QSGW with the vertex gives 2H-MoSe2 in P63/mmc a quasiparticle band gap from QSGW including vertex corrections of 1.33 eV and a minimum direct band gap from QSGW with vertex corrections of 1.71 eV. Measurements on it find a band gap of 1.1 eV (layer-type) and a smallest direct gap of 1.55 eV (single crystal, 300 K, A exciton transition energy, exciton binding not added, piezoreflectance).
r2SCAN predicts that the (110) surface of BaOsGa3 in Pm-3m has a work function of 3.72 eV.
r2SCAN predicts that Er2Au in Pnma, no. 62 has a shear modulus μ of 27 GPa and a Young's modulus E of 73 GPa.
r2SCAN+rVV10 predicts that the MgHgO2 (10-11) surface in R-3m, no. 166 has a surface energy γ of 0.88 J m⁻².
r2SCAN predicts that interstitial F (F_i) in BaNiGe in Pnma, no. 62 has a binding energy of an extra fluorine atom to the host lattice of 4.54 eV, a partial atomic volume of a single added F atom of 13.4 Å^3 and a difference in total cell magnetic moment (with minus without one interstitial F atom) of 0.00 μB.
r2SCAN (on a learned potential's structures, which DFT didn't relax again where its forces were small, with any size correction from that potential's own relaxations) predicts that perovskite NdScO3 has an interstitial Cu migration barrier along the lowest-energy path of 0.425 eV.
r2SCAN predicts that the LiLaSb (10-11) surface in P6_3/mmc, no. 194 (remark: on (10−11), next to La) has an activation barrier E_a for CH4(ads) dissociation calculated with the r2SCAN functional of 0.67 eV, a DFT-r2SCAN reaction barrier for CH4 dissociation starting from the free molecule and clean surface of 0.534 eV and a transition-state (TS) energy for CH4 splitting at the r2SCAN level of 0.53 eV.
r2SCAN gives the sillenite Bi12SiO20 (310) surface a surface energy γ of 0.56 J m⁻².